CrAsO4 (Pnma) by r²SCAN+U -> net spin moment 0.50 μB per atom